First-principles data

Ni$_{3}$Ir$_{7}$ (space group C2/m, monoclinic) ((001) plane strained biaxially by +2.25%) was studied in BEEF-vdW, where its density of states within about 0.2 eV of the Fermi level equals 1.474 states/eV per atom, its spin polarisation near the Fermi level equals 1.31 % and its largest spin moment on one atom equals 0.471 μB. Co$_{2}$PtGe$_{4}$ (space group R$\bar{3}$m, rhombohedral) was studied in r2SCAN+rVV10, where its density of states within about 0.2 eV of the Fermi level equals 0.455 states/eV per atom. Within r2SCAN, Mg2Fe3Ga (space group R-3m) is found to have a density of states within about 0.2 eV of the Fermi level of 0.583 states/eV per atom, a spin polarisation near the Fermi level of -59.18 %, a shear modulus (Hill average) of 51.32 GPa, a Young's modulus (Hill average) of 130.7 GPa, an elastic constant C11 of 161.8 GPa and an elastic constant C12 of 74.87 GPa. Within HSE06, CuPt$_{4}$Ti (space group F$\bar{4}$3m, cubic) (fixed TiCo$_{4}$Cu cell) is found to have a density of states within about 0.2 eV of the Fermi level of 0.356 states/eV per atom.